First-principles data

With HSE06, we obtain for Hg1201 (Ba2CuHgO4) in P4/mmm, no. 123 a sizes of the largest moments within atomic spheres (Cu) of 0.66 μB. Calculations on VSnTlI6 in P312, no. 149 with HSE06 yield a sizes of the largest moments within atomic spheres (V) of 2.59 μB and a sizes of the largest moments within atomic spheres (Sn) of 0.16 μB. Calculations on Fe2AgBa3O9 in P-3m1, no. 164 with HSE06 yield a sizes of the largest moments within atomic spheres (Fe) of 3.44 μB and a sizes of the largest moments within atomic spheres (O) of 0.14 μB. With HSE06, we obtain for A-site-ordered perovskite Cr4Cu3CeO12 a sizes of the largest moments within atomic spheres (Cr) of 2.32 μB and a sizes of the largest moments within atomic spheres (Cu) of 0.72 μB.